## Bi14MoO24 (space group P1), Ge on Bi's site
the study of a defect in HSE06 (with r2SCAN's lattice and size correction) results
donor level below the CBM (HSE06): 1.21 eV
defect acceptor charge transition level (CTL) relative to E_V from the HSE06 hybrid functional: 2.70 eV
HSE06-calculated depth ΔE of the deepest defect level from the closer of E_c and E_v: 1.21 eV